Simulation summary

IrRu (R$\bar{3}$m, no. 166) was studied in PBEsol, where its lattice constant a equals 2.684 Å, its lattice constant c equals 13.18 Å, its density equals 17.77 g/cm³ and its mean distance to the nearest neighbour equals 2.684 Å. Within PBEsol, As$_{4}$Ge$_{3}$ (I$\bar{4}$3d, no. 220) is found to have a lattice constant a of 8.519 Å, a density of 5.560 g/cm³, a mean distance to the nearest neighbour of 2.478 Å, a shortest distance from Ge to its first shell of neighbours of 2.478 Å and a longest distance from Ge to its first shell of neighbours of 2.478 Å. Mo2CrN3 (R-3) was studied in PBEsol, where its lattice constant a equals 4.835 Å, its lattice constant c equals 16.37 Å, its density equals 8.595 g/cm³ and its mean distance to the nearest neighbour equals 2.070 Å. Sn (I4/mmm) was studied in PBEsol, where its lattice constant a equals 7.983 Å, its lattice constant c equals 4.642 Å, its density equals 5.330 g/cm³ and its mean distance to the nearest neighbour equals 2.824 Å. Experiment gives Sn (β (white, body-centred tetragonal), I41/amd) a density of 7.29 g/cm³. TiTaSiGe (Pmmn) (+2.4% biaxial strain in the (100) plane) was studied in r²SCAN, where its lattice constant a equals 3.527 Å, its lattice constant b equals 4.744 Å, its lattice constant c equals 7.702 Å, its density equals 8.491 g/cm³, its mean distance to the nearest neighbour equals 2.576 Å and its shortest distance from Si to its first shell of neighbours equals 2.543 Å. Hf$_{3}$O$_{8}$Zr (Amm2, no. 38) (+0.75% equibiaxial strain in (001)) was studied in PBE, where its lattice constant a equals 3.625 Å, its lattice constant b equals 7.247 Å, its lattice constant c equals 10.45 Å, its density equals 9.128 g/cm³, its mean distance to the nearest neighbour equals 2.074 Å and its shortest distance from O to its first shell of neighbours equals 2.069 Å. Within PBE, C$_{4}$NbZr$_{3}$ (R$\bar{3}$m, no. 166) is found to have a lattice constant a of 3.286 Å, a lattice constant c of 32.25 Å, a density of 6.849 g/cm³ and a mean distance to the nearest neighbour of 2.312 Å. Within PBE+U, CaCoSn2O6 (C2/c) is found to have a lattice constant a of 10.62 Å, a lattice constant b of 9.328 Å, a lattice constant c of 5.359 Å and a β of the conventional cell of 93.10 °. alpha-OSn (P4/nmm, no. 129) was studied in rVV10, where its lattice constant a equals 3.890 Å, its lattice constant c equals 4.946 Å, its density equals 5.977 g/cm³, its mean distance to the nearest neighbour equals 2.267 Å, its shortest distance from O to its first shell of neighbours equals 2.267 Å and its longest distance from O to its first shell of neighbours equals 2.267 Å. In the lab, it shows a = 3.796 Å (litharge type (B10)) and a density of 6.45 g/cm³ (tetragonal, 298 K). O$_{4}$TaTi (I$\bar{4}$m2, no. 119) was studied in PBE, where its lattice constant a equals 3.928 Å, its lattice constant c equals 9.894 Å, its density equals 6.369 g/cm³, its mean distance to the nearest neighbour equals 2.007 Å, its shortest distance from O to its first shell of neighbours equals 2.000 Å and its longest distance from O to its first shell of neighbours equals 2.097 Å. HfMo$_{2}$N$_{3}$ (P$\bar{6}$m2, no. 187) (-1.2% equibiaxial strain in (0001)) was studied in r²SCAN, where its lattice constant a equals 2.898 Å, its lattice constant c equals 17.21 Å, its density equals 10.95 g/cm³, its mean distance to the nearest neighbour equals 2.199 Å, its shortest distance from N to its first shell of neighbours equals 2.181 Å and its longest distance from N to its first shell of neighbours equals 2.234 Å. spinel Fe$_{2}$GeO$_{4}$ (+0.75% equibiaxial strain in (111)) was studied in PBEsol, where its lattice constant a equals 8.361 Å, its density equals 5.646 g/cm³, its mean distance to the nearest neighbour equals 1.878 Å, its shortest distance from O to its first shell of neighbours equals 1.790 Å and its longest distance from O to its first shell of neighbours equals 1.791 Å. When unstrained Fe2GeO4 (spinel, Fd-3m) is measured, a = 8.411 Å and the density is 5.51 g/cm³ (X-ray density, natural brunogeierite). Within rev-vdW-DF2, S$_{3}$Se$_{3}$Sn$_{8}$Te$_{2}$ (Pm, no. 6) (uniaxial [100] strain of -3%) is found to have a lattice constant a of 4.457 Å, a lattice constant b of 4.247 Å, a lattice constant c of 23.30 Å, a density of 5.791 g/cm³, a mean distance to the nearest neighbour of 2.750 Å and a shortest distance from Se to its first shell of neighbours of 2.751 Å. Se$_{2}$Si (P3$_{1}$21, no. 152) (-1% equibiaxial strain in (0001)) was studied in PBEsol, where its lattice constant a equals 5.909 Å, its lattice constant c equals 7.208 Å, its density equals 4.253 g/cm³, its mean distance to the nearest neighbour equals 2.303 Å, its shortest distance from Se to its first shell of neighbours equals 2.303 Å and its longest distance from Se to its first shell of neighbours equals 2.304 Å. Measurements on unstrained Se2Si (Ibam) find a density of 3.65 g/cm³. InN$_{6}$Sc$_{4}$Y (Cm, no. 8) was studied in PBEsol, where its lattice constant a equals 16.70 Å, its lattice constant b equals 3.239 Å, its lattice constant c equals 5.602 Å, its density equals 5.424 g/cm³, its mean distance to the nearest neighbour equals 2.238 Å and its β of the conventional cell equals 109.2 °. Within PBE, LiAgB2C2 (P-3m1) is found to have a lattice constant a of 2.783 Å, a lattice constant c of 7.933 Å, a density of 5.007 g/cm³ and a mean distance to the nearest neighbour of 1.918 Å. Within PBE, GaSbSrZr (Amm2, no. 38) is found to have a lattice constant a of 4.041 Å, a lattice constant b of 4.218 Å, a lattice constant c of 12.95 Å, a density of 5.573 g/cm³, a mean distance to the nearest neighbour of 2.916 Å and a shortest distance from Zr to its first shell of neighbours of 2.921 Å. MgSe$_{2}$Zn (R$\bar{3}$m, no. 166) (uniaxial [0001] strain of -2%) was studied in PBE, where its lattice constant a equals 3.869 Å, its lattice constant c equals 18.46 Å, its density equals 5.154 g/cm³, its mean distance to the nearest neighbour equals 2.699 Å, its shortest distance from Se to its first shell of neighbours equals 2.686 Å and its longest distance from Se to its first shell of neighbours equals 2.739 Å. Br$_{3}$Cl$_{3}$Cs$_{2}$Ge$_{2}$ (P$\bar{4}$m2, no. 115) was studied in PBEsol, where its lattice constant a equals 5.346 Å, its lattice constant c equals 10.70 Å, its density equals 4.112 g/cm³ and its mean distance to the nearest neighbour equals 2.873 Å. Within PBE+D3(BJ), As$_{2}$STe$_{2}$ (R3m, no. 160) is found to have a lattice constant a of 3.920 Å, a lattice constant c of 27.12 Å, a density of 6.033 g/cm³ and a mean distance to the nearest neighbour of 2.730 Å. Within PBE, La-123 (Ba$_{2}$Cu$_{3}$LaO$_{7}$) is found to have a lattice constant a of 3.898 Å, a lattice constant b of 3.977 Å, a lattice constant c of 11.91 Å, a density of 6.438 g/cm³ and a mean distance to the nearest neighbour of 2.124 Å. Experiment gives it a = 3.923, c = 11.782 Å (La-123 structure, X-ray diffraction, on the paper's own axes). Within PBEsol, S$_{3}$SeZn$_{4}$ (P3m1, no. 156) (uniaxial [11$\bar{2}$0] strain of -2%) is found to have a lattice constant a of 3.839 Å, a lattice constant c of 12.62 Å, a density of 4.569 g/cm³, a mean distance to the nearest neighbour of 2.328 Å, a shortest distance from Zn to its first shell of neighbours of 2.308 Å and a longest distance from Zn to its first shell of neighbours of 2.440 Å. Within PBE, B$_{8}$FeMn (P2/m, no. 10) (uniaxial [001] strain of -1%) is found to have a lattice constant a of 4.566 Å, a lattice constant b of 2.988 Å, a lattice constant c of 5.254 Å, a density of 4.569 g/cm³, a mean distance to the nearest neighbour of 1.757 Å and a shortest distance from Fe to its first shell of neighbours of 1.988 Å. Ge$_{7}$Mn$_{4}$Nd$_{2}$Sc$_{2}$ (Fmm2, no. 42) was studied in PBE, where its lattice constant a equals 5.465 Å, its lattice constant b equals 19.74 Å and its lattice constant c equals 19.68 Å. Al$_{3}$GaO$_{6}$ (R3, no. 146) (-0.75% equibiaxial strain in (0001)) was studied in LDA, where its lattice constant a equals 4.749 Å, its lattice constant c equals 13.05 Å, its density equals 4.822 g/cm³, its mean distance to the nearest neighbour equals 1.847 Å, its shortest distance from Al to its first shell of neighbours equals 1.842 Å and its longest distance from Al to its first shell of neighbours equals 1.959 Å. Within PBE, PdNiSi2 (P21/m) (+4.5% biaxial strain in the (001) plane) is found to have a lattice constant a of 5.663 Å, a lattice constant b of 3.567 Å, a lattice constant c of 5.625 Å, a density of 6.468 g/cm³, a mean distance to the nearest neighbour of 2.360 Å and a shortest distance from Pd to its first shell of neighbours of 2.458 Å. MoO$_{9}$Se$_{2}$ (Cmmm, no. 65) (at 6 GPa) was studied in PBEsol, where its lattice constant a equals 6.784 Å, its lattice constant b equals 12.19 Å, its lattice constant c equals 3.641 Å, its density equals 4.390 g/cm³, its mean distance to the nearest neighbour equals 1.792 Å and its shortest distance from Se to its first shell of neighbours equals 1.765 Å. Ba$_{2}$O$_{6}$SnZr (P4/mmm, no. 123) was studied in PBE, where its lattice constant a equals 4.215 Å, its lattice constant c equals 8.359 Å, its density equals 6.491 g/cm³ and its mean distance to the nearest neighbour equals 2.265 Å. Ga$_{2}$Pt$_{2}$SrZr (Imm2, no. 44) (at 0.5 GPa) was studied in PBE, where its lattice constant a equals 4.121 Å, its lattice constant b equals 8.286 Å, its lattice constant c equals 7.251 Å, its density equals 9.503 g/cm³, its mean distance to the nearest neighbour equals 2.703 Å and its mean distance from the Zr site to its 8 nearest neighbours equals 2.873 Å. SnPtS4 (P-3m1) (+2% biaxial strain in the (0001) plane) was studied in PBE+D3(BJ), where its lattice constant a equals 3.687 Å, its lattice constant c equals 10.33 Å, its density equals 6.039 g/cm³, its mean distance to the nearest neighbour equals 2.503 Å, its shortest distance from Pt to its first shell of neighbours equals 2.419 Å and its longest distance from Pt to its first shell of neighbours equals 2.419 Å. C$_{2}$GeSn (Cm, no. 8) (+0.5% equibiaxial strain in (001)) was studied in r²SCAN, where its lattice constant a equals 5.911 Å, its lattice constant b equals 10.23 Å, its lattice constant c equals 5.554 Å, its density equals 6.388 g/cm³, its mean distance to the nearest neighbour equals 2.034 Å and its shortest distance from Ge to its first shell of neighbours equals 1.966 Å. AlBGa$_{2}$N$_{4}$ (Cm, no. 8) was studied in PBEsol, where its lattice constant a equals 11.04 Å, its lattice constant b equals 3.021 Å, its lattice constant c equals 5.227 Å, its density equals 4.995 g/cm³, its mean distance to the nearest neighbour equals 1.742 Å and its β of the conventional cell equals 117.2 °.